PBE predicts that rutile NiF2 (space group P42/mnm) (+3% biaxial strain in the (001) plane) (remark: doubtful) has a strain energy of 5.665 meV per atom and an average of the two in-plane principal stresses (tension taken as positive) of 2.877 GPa. PBEsol predicts that Ti6VSiC4 (space group P-6m2, no. 187) ((10-10) plane strained biaxially by +3%, remaining dimensions unchanged) (remark: doubtful) has a strain energy of 25.91 meV per atom.